Calculated properties

- Ta1 Ti1 (#123): HSE D(E) averaged from about 0.2 eV below to about 0.2 eV above E_F 1.407 states/eV per atom
- PdAl3 (Pnma), (100) surface, 16.8 Å film: HSE D(E) averaged from about 0.2 eV below to about 0.2 eV above E_F 0.265 states/eV per atom
- Ti4RhCo (P4/mmm), (110) surface, 8.5 Å film: r2SCAN+rVV10 D(E) averaged from about 0.2 eV below to about 0.2 eV above E_F 0.853 states/eV per atom, spin polarisation in the vicinity of the Fermi level 5.10 %, largest on-site spin moment 1.360 Bohr magnetons
- Ru5 Sn1 Ti4 (#123), (1 1 0) face, 8.7 Å thick layer: r2SCAN+D3(BJ)-ATM D(E) averaged from about 0.2 eV below to about 0.2 eV above E_F 0.598 states/eV per atom
- Au1 Ba4 Rh2 Zn1 (#187), (11-20) face, 6.8 Å thick layer: r²SCAN (remark: doubtful) D(E) averaged from about 0.2 eV below to about 0.2 eV above E_F 0.622 states/eV per atom
- D019 Fe3Ge, (10-10) face, 13.1 Å thick layer: GGA-PBEsol D(E) averaged from about 0.2 eV below to about 0.2 eV above E_F 0.789 states/eV per atom, spin polarisation in the vicinity of the Fermi level -1.70 %, largest on-site spin moment 2.385 Bohr magnetons
- Fe1 Pd1 Rh1 (#129): TM D(E) averaged from about 0.2 eV below to about 0.2 eV above E_F 0.989 states/eV per atom, spin polarisation in the vicinity of the Fermi level -3.74 %, largest on-site spin moment 2.903 Bohr magnetons
- HfNi2Cu (I4/mmm): HSE D(E) averaged from about 0.2 eV below to about 0.2 eV above E_F 0.295 states/eV per atom, mean magnitude of the group velocity on the Fermi surface 6.292 10⁵ m/s
- Ag3 Co1 Cu2 (#12), (1 0 0) face, 16.4 Å thick layer: HSE D(E) averaged from about 0.2 eV below to about 0.2 eV above E_F 0.256 states/eV per atom, spin polarisation in the vicinity of the Fermi level -7.99 %, largest on-site spin moment 2.005 Bohr magnetons
- B1 Nb1 V1 (#139), (0 0 1) face, 13.0 Å thick layer: MGGAC D(E) averaged from about 0.2 eV below to about 0.2 eV above E_F 0.665 states/eV per atom
- NaO3 (Imm2), (100) surface, 9.3 Å film: HSE (remark: doubtful: the cells may differ in a second way, such as a distortion that only some of them made, so their differences needn't come from the stated change) D(E) averaged from about 0.2 eV below to about 0.2 eV above E_F 0.407 states/eV per atom
- Au1 P1 Sr1 (#109), (1 0 0) face, 10.7 Å thick layer: rev-vdW-DF2 D(E) averaged from about 0.2 eV below to about 0.2 eV above E_F 0.265 states/eV per atom
- Nb2 Si1 (#140), (1 0 0) face, 12.3 Å thick layer: GGA-PBEsol D(E) averaged from about 0.2 eV below to about 0.2 eV above E_F 0.893 states/eV per atom
- Ag1 Cu5 Zn4 (#123), (1 1 0) face, 8.3 Å thick layer: r2SCAN+rVV10 (remark: doubtful: the cells may differ in a second way, such as a distortion that only some of them made, so their differences needn't come from the stated change) D(E) averaged from about 0.2 eV below to about 0.2 eV above E_F 0.329 states/eV per atom
- Cr1 Rh2 (#194), (0001) face, 12.7 Å thick layer: GGA-PBEsol D(E) averaged from about 0.2 eV below to about 0.2 eV above E_F 0.761 states/eV per atom
- Al3 Co1 Cu2 Hf2 Zr1 (#38), (0 1 0) face, 11.1 Å thick layer: r²SCAN D(E) averaged from about 0.2 eV below to about 0.2 eV above E_F 0.613 states/eV per atom
- Cu1 Ir2 Sc3 (#123): BEEF-vdW D(E) averaged from about 0.2 eV below to about 0.2 eV above E_F 0.463 states/eV per atom
- TiMoC2 (R-3m): HSE D(E) averaged from about 0.2 eV below to about 0.2 eV above E_F 0.250 states/eV per atom, mean magnitude of the group velocity on the Fermi surface 6.625 10⁵ m/s
- Mg3 Rh2 Ru1 Sn3 (#189), (10-10) face, 13.0 Å thick layer: GGA-PBEsol D(E) averaged from about 0.2 eV below to about 0.2 eV above E_F 0.553 states/eV per atom
- Ir1 Pd1 Ru1 (#156), (11-20) face, 4.1 Å thick layer: GGA-PBEsol D(E) averaged from about 0.2 eV below to about 0.2 eV above E_F 1.540 states/eV per atom
- Co1 Cu2 Pt2 (#166), (10-11) face, 9.2 Å thick layer: r²SCAN D(E) averaged from about 0.2 eV below to about 0.2 eV above E_F 0.677 states/eV per atom, spin polarisation in the vicinity of the Fermi level -42.23 %, largest on-site spin moment 2.227 Bohr magnetons
- ordered W0.5Mo0.5Ge2, thin (110)-oriented layer, ca. 9 Å thick, outermost molybdenum exchanged for vanadium: r²SCAN D(E) averaged from about 0.2 eV below to about 0.2 eV above E_F 0.528 states/eV per atom, spin polarisation in the vicinity of the Fermi level 0.85 %, largest on-site spin moment 2.169 Bohr magnetons
- Al1 Ga2 Pd4 Sc1 (#166), (10-10) face, 3.8 Å thick layer: HSE12 D(E) averaged from about 0.2 eV below to about 0.2 eV above E_F 0.317 states/eV per atom
- Co1 Ge1 U1 (#62), (0 1 0) face, 4.3 Å thick layer: r²SCAN D(E) averaged from about 0.2 eV below to about 0.2 eV above E_F 0.682 states/eV per atom, spin polarisation in the vicinity of the Fermi level -3.41 %, largest on-site spin moment 0.184 Bohr magnetons